First-principles data

PET-MAD-S 1.6 (machine-learned potential) gives BiF2Sr2 (space group I4/mmm) a GH of 21.69 GPa, an isotropic Young's modulus in the Voigt–Reuss–Hill (VRH) scheme of 56.22 GPa, a C11 of 66.28 GPa, a C12 of 39.08 GPa, a C13 of 31.00 GPa and a C33 of 78.60 GPa.
PET-OMat-S (machine-learned potential) predicts that CoF6Pt (space group P-31c) has a GH of 26.82 GPa, an isotropic Young's modulus in the Voigt–Reuss–Hill (VRH) scheme of 67.30 GPa, a C11 of 67.04 GPa, a C12 of 25.32 GPa, a C13 of 36.62 GPa and a C33 of 88.94 GPa.
PET-OMat-S (machine-learned potential) gives Sc2Ni2Si (space group Immm) a GH of 44.74 GPa, an isotropic Young's modulus in the Voigt–Reuss–Hill (VRH) scheme of 119.1 GPa, an isotropic Poisson ratio (VRH) of 0.332, a polycrystalline longitudinal sound velocity of 5.934 km s⁻¹, a polycrystalline shear wave velocity of 2.979 km s⁻¹ and a Debye temperature from elastic wave velocities of 398.9 K.
EAM (force field) gives CuPtZr4 (space group P4/mmm) a GH of 33.91 GPa, an isotropic Young's modulus in the Voigt–Reuss–Hill (VRH) scheme of 92.83 GPa, a C11 of 134.7 GPa, a C12 of 101.3 GPa, a C13 of 112.8 GPa and a C33 of 145.8 GPa.